Calculated properties

Crystal, Method, Remark, Result
hexagonal tungsten carbide (10-10) grown on cubic magnesium sulfide (100), r²SCAN+rVV10, this method failed a lab check: work of separation, work of separation 0.799 J/m²
"cubic TiW(110) [bcc (110)] contact on tetragonal CdZnTe2(100) [zincblende (110)], coincidence cell 4", r²SCAN+rVV10 with HSE06 band edges, this method failed a lab check: a barrier's change between two metals on one substrate, electron barrier 0.164 eV; hole barrier 1.37 eV